## SrCaZrPbO6 in R3, ε = +1.6% along [1-100], all other strain components zero
r²SCAN results
static dielectric constant: 22.9

## AgInGeTe2S2 in C2
r²SCAN results
remark: doubtful
electron effective mass: 0.52 m_e

## MgCd3HgSeTe4 in Cm
GGA-PBEsol results
formation energy: -0.44 eV/atom

## HfRuN2 in Pmma
PET-OMAD-S (machine-learned potential) results
remark: without LO-TO splitting
highest zone-center phonon: 693 cm-1

## Mg4CdZnO6 in P-3m1
SevenNet-0+D3(BJ) (machine-learned potential) results
elastic constant C44: 64.67 GPa
Poisson's ratio (Hill average): 0.289
longitudinal speed of sound in a polycrystal: 7.025 km/s
transverse speed of sound in a polycrystal: 3.825 km/s
elastic Debye temperature: 588.1 K

## MgCaTe2 in P4/mmm
PBEsol+D3 results
bulk modulus: 47 GPa

## V2MoFe in Fm-3m
GGA-PBEsol results
Poisson's ratio (Hill average): 0.295
longitudinal speed of sound in a polycrystal: 6.982 km/s
transverse speed of sound in a polycrystal: 3.765 km/s
elastic Debye temperature: 537.5 K

## PtTiGeSi in Pmn21
HSEsol+SOC results
density of states within about 0.2 eV of the Fermi level: 0.248 states/eV per atom